First-principles data

Ti diffusion along the Al Σ5(001) twist GB (fcc)
functional: RPBE
remark: the same calculation in r2SCAN missed its lab check
energy of substitutional Ti relative to the lowest-energy Ti configuration there: 0.00 eV
energy of the Ti_Al–V_Al pair relative to the most stable Ti state there: 0.49 eV
energy of the Ti interstitial/interstitialcy relative to the lowest-energy Ti configuration there: 0.96 eV

Ti diffusion along the coincidence interface of Mo(110) with Ti-terminated TiN(111), matched at 14:13 surface cells, rotated by 0.8°, TiN strained by 0.2% and -2.7%
functional: r2SCAN
remark: this method missed its lab check; an idealized interface
energy of substitutional Ti relative to the lowest-energy Ti configuration there: 0.00 eV
energy of the Ti_Mo–V_Mo pair relative to the most stable Ti state there: 2.88 eV